DFT results

crystal	space group	system	functional	result
Pd1 Pt4 Rh3	C2/m, #12	-	r²SCAN	a-axis length 5.485 Å; b 5.480 Å; unit cell dimension c 8.259 Å
Ga1 Ir3 La2	R-3m, #166	Ni(Ir), 1 of 12 replaced	r²SCAN	a-axis length 5.688 Å; unit cell dimension c 12.25 Å; average nearest-neighbor distance at the 12-coordinate dopant site 2.953 Å; atomic volume change ΔΩ/Ω0 -0.694 %
Al1 Co2 Si2	P-3m1, #164	aluminum-site vanadium, 1 of 6 replaced	r²SCAN	a-axis length 3.894 Å; unit cell dimension c 4.590 Å; average nearest-neighbor distance at the 6-coordinate dopant site 2.335 Å; atomic volume change ΔΩ/Ω0 0.157 %
InGaS3	P61	Ge substituting for Ga, 1 in 6	r²SCAN	a-axis length 6.795 Å; unit cell dimension c 18.02 Å; average nearest-neighbor distance at the 4-coordinate dopant site 2.379 Å; atomic volume change ΔΩ/Ω0 0.654 %
Ag1 Br2 Cu2 I2	Cmm2, #35	-	r²SCAN	a-axis length 8.041 Å; b 8.277 Å; unit cell dimension c 6.256 Å; crystallographic density Dx 5.173 g/cm3; avg. NN distance rNN 2.512 Å; average distance from Ag to its 4 nearest neighbors 2.724 Å
O7 P2 V1	P1, #1	Cl(O) (site 2 of 4), 1 of 28 replaced	HSE06	a-axis length 4.295 Å; b 16.03 Å; unit cell dimension c 8.169 Å; average nearest-neighbor distance at the doped site 1.935 Å; atomic volume change ΔΩ/Ω0 2.453 %
Fe1 Ni3	P4/nmm, #129	-	r²SCAN	a-axis length 2.464 Å; unit cell dimension c 14.28 Å; crystallographic density Dx 8.882 g/cm3; avg. NN distance rNN 2.460 Å; shortest nearest-neighbor distance 2.455 Å
In1 Se3 Y1	R3m, #160	As(Se) (next to 1 In), 1 of 21 replaced	r2SCAN+D3(BJ)	a-axis length 4.126 Å; unit cell dimension c 29.17 Å; average nearest-neighbor distance at the doped site 2.502 Å; atomic volume change ΔΩ/Ω0 0.117 %